Crystal; Symmetry; Case; Method; Remark; Result; measured
Hf3SnO8; I-42m, no. 121; biaxially strained by +2.4% in the (001) plane; DD-RSH-CAM; -; calculated direct band gap 6.277 eV; -
ZrTiWSi6; P2; -; HSE06; -; D(E) averaged from about 0.2 eV below to about 0.2 eV above EF 0.202 states/eV per atom; -
KLiSnS2; C2/m, no. 12; 2 GPa; HSE06; -; "lattice parameter a 14.77 Å; length of lattice vector b 3.916 Å; cell parameter along the c axis 8.628 Å; ρ 3.107 g/cm^3; mean nearest-neighbour distance 2.527 Å; shortest bond length from K to its first coordination sphere 3.080 Å"; -
Sr2OIBr; Ima2, no. 46; biaxially strained by -1.5% in the (100) plane; HSE06; -; "calculated direct band gap 4.797 eV; strain-induced change in total energy 1.727 meV/atom; mean in-plane stress (negative in compression) -0.622 GPa"; -
ScGaY2N4; Cmmm, no. 65; -; AM05; doubtful: it includes the strain energy of another functional's geometry; formation enthalpy -1.22 eV/atom; -
Mg3Zn2S5; R-3m; -; HSE06; -; calculated bandgap energy 2.46 eV; -
Ca4B2O6BrCl; P3m1; -; HLE16; -; "mean electronic dielectric constant ε∞ 2.731; static refractive index n(0) averaged over directions 1.653; birefringence Δn (ne − no) -0.044"; -
SiTe2; P2_1/c, no. 14; -; r2SCAN+D3(BJ); -; "lattice parameter a 6.749 Å; length of lattice vector b 9.149 Å; cell parameter along the c axis 6.635 Å; ρ 4.655 g/cm^3; mean nearest-neighbour distance 2.514 Å; cell angle beta (conventional cell) 99.40 degrees"; SiTe2 (CdI2 type, P-3m1): density 4.39 g/cm³ (pycnometry)
AcSCl; F-43m, no. 216; biaxially strained by -1% in the (111) plane; HSE12; without LO-TO splitting; highest Γ-point phonon frequency 226 1/cm; -
wurtzite BP; P6_3mc, no. 186; uniaxial strain ∥ [0001]: +0.8%; WC; -; calculated bandgap energy 0.90 eV; unstrained BP (adamantine, F-43m): band gap 2.0 eV (300 K)
Sn3HgS4; Cmmm, no. 65; -; r2SCAN; -; θD^el 209.6 K; -
SrPb5Te6; C2/m, no. 12; -; rev-vdW-DF2; -; atomic volume 36.3 Å^3/atom; -